Computed values

Task: estimate the HSE06 result for Sr substituting for Ru in RuSn2 in I4/mcm (1 in 8).
Answer: substitution energy 1.44 eV